Formula; Theory; Interfacial energy [J/m2]
InAs(110) with a Pt overlayer; r2SCAN meta-GGA; -0.279